## Ru3ZnSi2 (P4/mmm)
DFT-r2SCAN results
V/N: 13 Å3/atom